{"formula": "KCsSe", "sg": "C2/m, monoclinic", "case": "same cell size and shape as CsTlSe", "xc": "DFT (LDA)", "theoretical bandgap [eV]": 1.14}
{"formula": "InSc2N3", "sg": "P-3m1, trigonal", "case": "-2.4% isotropic strain within the (0001) plane", "xc": "GW (G₀W₀@r2SCAN)", "theoretical smallest direct gap [eV]": 3.154}
{"formula": "CsRb2BiF6", "sg": "R3", "xc": "rMS-RPBEl", "mean atomic volume [Å^3/atom]": 25.8}
{"formula": "LuTlS2", "sg": "R-3m", "xc": "DFT (PBEsol)", "E_f [eV atom⁻¹]": -1.46}